Computed values

At the DFT-PBEsol level, a boron-on-nitrogen substitution in hafnium zinc nitride (Hf₃Zn₃N) (Fd3̄m, no. 227) (1 out of 4) shows a DOS within ~0.4 eV of E_F of 0.552 states/eV per atom. According to DFT-PBEsol, V substituting for Mo in MoP2 (Cmc21) (1 in 12) has a DOS within ~0.4 eV of E_F of 0.223 states/eV per atom. According to DFT-PBEsol, magnesium yttrium oxide (MgY₃O) (R3̄m, no. 166) has a DOS within ~0.4 eV of E_F of 0.740 states/eV per atom. According to SCAN, barium palladium silicide (BaPdSi) (P2₁3, no. 198) has a DOS within ~0.4 eV of E_F of 0.309 states/eV per atom. According to optB88-vdW, the Sc-Ni-Zn compound ScNi₂Zn₁₀ (P1̄, no. 2) has a DOS within ~0.4 eV of E_F of 0.437 states/eV per atom. At the r2SCAN+D3(BJ) level, V5B2C (I4/mcm) shows a DOS within ~0.4 eV of E_F of 0.450 states/eV per atom. At the DFT-HSE06 level, a manganese-on-ruthenium substitution in Sc-Hf-Ru-Ni compound ScHfRuNi (F4̄3m, no. 216) (1 out of 8) shows a DOS within ~0.4 eV of E_F of 0.495 states/eV per atom. At the rVV10 level, a lanthanum-on-zirconium substitution in zirconium tungsten molybdenum sulfide (ZrWMo₂S₈) (P3m1, no. 156) (1 out of 4) shows a DOS within ~0.4 eV of E_F of 0.129 states/eV per atom. According to revTPSS, the Ti-Nb-Mo-Al compound TiNbMo₂Al₁₂ (I4/mmm, no. 139) has a DOS within ~0.4 eV of E_F of 0.375 states/eV per atom. At the MS0 level, neutral cobalt on the aluminum site (next to 6 Al, 3 Co and 3 Cu) in Ir-Co-Cu-Al compound IrCoCu₂Al₆ (P3m1, no. 156) (40-site supercell) (remark: doubtful) shows a DOS within ~0.4 eV of E_F of 0.298 states/eV per atom, a degree of spin polarisation around E_F of -6.07 %, a total magnetic moment per cell of 2.955 Bohr magnetons and a maximum local spin moment of 1.870 Bohr magnetons. According to DFT-r2SCAN, neutral interstitial yttrium in Y₈As₃Te₄Se (R3̄m, no. 166) (32-site supercell) has a DOS within ~0.4 eV of E_F of 0.457 states/eV per atom. At the DFT-r2SCAN level, a zirconium-on-niobium substitution in niobium germanide (Nb₂Ge) (I4/mcm, no. 140) (1 out of 16) shows a DOS within ~0.4 eV of E_F of 0.662 states/eV per atom.